{"compound": "Sr3Pd7B2", "space_group": "R-3m", "method": "r²SCAN", "mean interband ε″ (800–2500 nm)": 35}
{"compound": "LaGeBi", "space_group": "Cmcm", "method": "r2SCAN+rVV10", "colour parameter L*": 75, "CIELAB a*": 4, "b*": -1, "chroma in the CIE L*a*b* colour space": 4}
{"compound": "Ba₂Ta₂O₇", "space_group": "Cmcm, no. 63", "method": "r²SCAN", "hole effective mass along c [mₑ]": 1.6, "b-axis hole effective mass [mₑ]": 2.0, "hole mass along the a-axis [mₑ]": 4.7}
{"compound": "V₁₂Sn₃Sb", "space_group": "Pmmm, no. 47", "method": "r²SCAN", "plasma energy ħω_p [eV]": 1.14, "r.m.s. Fermi speed [×10⁵ m/s]": 1.10, "ρλ [×10⁻¹⁶ Ω m²]": 45.1, "minimum plasma frequency [eV]": 1.02, "largest principal value of ω_p [eV]": 1.30, "resistivity–mean free path product along the best axis [×10⁻¹⁶ Ω m²]": 36.0}
{"compound": "V₆CoPd", "space_group": "Pm-3, no. 200", "method": "r²SCAN", "average Bader volume of V [Å³]": 11.3, "average Bader volume of Co [Å³]": 16.5, "average Bader volume of Pd [Å³]": 19.6}
{"compound": "PuPt₂Si₂", "space_group": "P4/nmm, no. 129", "method": "r²SCAN", "D_calc [g/cc]": 13.1}
{"compound": "Fe₅RuIr₆", "space_group": "Immm, no. 71", "method": "r²SCAN", "mean Bader charge on iron atoms [e]": 0.76, "mean Bader charge on ruthenium atoms [e]": 0.22, "mean Bader charge on iridium atoms [e]": -0.67}
{"compound": "MgScTa2N4", "space_group": "P2/m", "method": "r²SCAN", "reflectivity for light of wavelength 450 nm [%]": 30, "reflectivity for light of wavelength 550 nm [%]": 55, "reflectivity for light of wavelength 633 nm [%]": 64, "reflectivity for light of wavelength 650 nm [%]": 66}